Computed values

1. amorphous SiO2 with 4.1 OH per nm², reaction O-H* + Mo(C6H6)2 → O-Mo(C6H6)(C6H6·H)* at a full inhibitor layer of bis(dimethylamino)dimethylsilane (bound by SiMe2(NMe2)2 + H* → SiC4H12N* + C2H7N; 2.1 per nm²), 1.45 nm² cell: r²SCAN+rVV10 (remark: one patch of a glass that a learned potential made; the slab has a lower form) interatomic distance between the reacting hydrogen and carbon atoms at the transition state 1.41 Å, interatomic distance between the reacting molybdenum and oxygen atoms at the transition state 2.31 Å, interatomic distance between the reacting oxygen and hydrogen atoms at the transition state 1.25 Å, interatomic distance between the reacting molybdenum and carbon atoms at the transition state 2.24 Å